amorphous Ga-Zn-O with Ga:Zn = 1:5, Zn atom (bonded to 5 O at 1.88 to 2.36 Å), undefected host, quenched structure no. 4 by r²SCAN with semicore states (remark: such values missed their lab check; a learned potential made the glass) -> QCC C_Q for Zn-67 -39.3 MHz
amorphous In-Ga-Zn-O (In:Ga:Zn = 5:1:6), Zn atom (bonded to 5 O; 3.81 Å from the defect) at an O vacancy holding one H (charge +1; as H on metal; the missing O was bonded to 3 In; nearest metals In at 2.1 Å, In at 2.3 Å, In at 2.5 Å, Zn at 3.4 Å and In at 3.5 Å) by r2SCAN (remark: such values missed their lab check; a learned potential made the glass) -> QCC C_Q for Zn-67 -24.1 MHz, η_Q 0.82
amorphous In-Ga-Zn-O (In:Ga:Zn = 2:1:3), Zn atom (bonded to 4 O; 3.26 Å from the defect) at an O vacancy (charge 0; the missing O was bonded to 1 In, 1 Ga and 1 Zn; nearest metals Ga at 1.7 Å, Zn at 1.7 Å, In at 2.2 Å, In at 3.0 Å and Zn at 3.3 Å) by LAK on r²SCAN geometries (remark: such values missed their lab check; a learned potential made the glass) -> QCC C_Q for Zn-67 26.6 MHz
amorphous Ga-Zn oxide (Ga:Zn = 5:1), Zn atom (bonded to 4 O; 3.95 Å from the defect) at interstitial H (charge -1; as a hydroxyl; nearest metals Ga at 2.5 Å, Ga at 2.5 Å, Ga at 2.5 Å, Zn at 2.6 Å and Ga at 3.2 Å) by HSE06 on r²SCAN geometries (remark: such values missed their lab check; a learned potential made the glass; metals trap two of the electrons) -> QCC C_Q for Zn-67 -17.9 MHz
amorphous InGaZnO4 (cooled at 3 K/ps), Zn atom (bonded to 4 O; 3.24 Å from the defect) at an O vacancy holding one H (charge -1; as H on metal; the missing O was bonded to 1 In, 1 Ga and 2 Zn; nearest metals Zn at 1.3 Å, Ga at 1.9 Å, Zn at 1.9 Å, In at 2.6 Å and Ga at 3.2 Å) by r2SCAN (remark: such values missed their lab check; a learned potential made the glass; it may ionize in a larger cell; metals trap two of the electrons, and in HSE06 such forms are almost never as stable as charge +1) -> QCC C_Q for Zn-67 -26.6 MHz, η_Q 0.85
amorphous Ga-Zn-O with Ga:Zn = 2:1, Zn atom (bonded to 5 O at 1.93 to 2.28 Å), undefected host, quenched structure no. 5 by LAK on r²SCAN geometries (remark: such values missed their lab check; a learned potential made the glass; the sign means little, as η is near 1) -> QCC C_Q for Zn-67 -33.9 MHz
amorphous Ga-Zn-O with Ga:Zn = 1:2, Zn atom (bonded to 5 O; 3.78 Å from the defect) at interstitial H (charge -1; as a hydroxyl; nearest metals Ga at 2.3 Å, Zn at 2.4 Å, Ga at 2.6 Å, Ga at 2.7 Å and Zn at 2.8 Å) by LAK on r²SCAN geometries (remark: such values missed their lab check; a learned potential made the glass; it may ionize in a larger cell; metals trap two of the electrons, and in HSE06 such forms are almost never as stable as charge +1) -> QCC C_Q for Zn-67 13.7 MHz
amorphous Ga-Zn-O with Ga:Zn = 1:1, Zn atom (bonded to 4 O; 3.66 Å from the defect) at an O vacancy holding one H (charge +1; as H on metal; the missing O was bonded to 1 Ga and 3 Zn; nearest metals Ga at 1.9 Å, Zn at 2.1 Å, Zn at 2.7 Å, Ga at 2.8 Å and Zn at 3.1 Å) by HSE06 on r²SCAN geometries (remark: such values missed their lab check; a learned potential made the glass; the sign means little, as η is near 1) -> QCC C_Q for Zn-67 15.2 MHz